## Na2AlBSe4 [#82]
PBEsol results
formation energy: -0.74 eV/atom